At the PBEsol level, Ti₂MnZnAl₄ [#123] shows a D_calc of 4.64 g cm⁻³, an energy relative to the most stable decomposition products of 34 meV atom⁻¹ and a density of states at the Fermi energy of 0.55 per eV per atom.
At the r2SCAN level, InMo₂N₃ [#187] shows a D_calc of 8.17 g cm⁻³, a cohesive energy of 5.13 eV/atom and a density of states at the Fermi energy of 0.19 per eV per atom.
At the r2SCAN+rVV10 level, Sc₂Pd₅Bi₃ [#12] shows a D_calc of 10.46 g cm⁻³, an energy relative to the most stable decomposition products of 72 meV atom⁻¹, a cohesive energy of 4.46 eV/atom and a density of states at the Fermi energy of 0.32 per eV per atom.
At the r2SCAN level, In₃B₄ [#47] shows a D_calc of 5.52 g cm⁻³, an energy relative to the most stable decomposition products of 365 meV atom⁻¹, a cohesive energy of 4.20 eV/atom and a density of states at the Fermi energy of 0.29 per eV per atom.